{"compound": "yttrium palladium silicide YPdSi2", "space_group": "Pnma, #62", "method": "r2SCAN meta-GGA", "optical reflectivity R at 450 nm [%]": 46, "optical reflectivity R at 550 nm [%]": 51, "optical reflectivity R at 633 nm [%]": 53, "optical reflectivity R at 650 nm [%]": 53}
{"compound": "WCrCo2", "space_group": "P4/mmm", "method": "r2SCAN meta-GGA", "optical reflectivity R at 450 nm [%]": 62, "optical reflectivity R at 550 nm [%]": 65, "optical reflectivity R at 633 nm [%]": 64, "optical reflectivity R at 650 nm [%]": 64}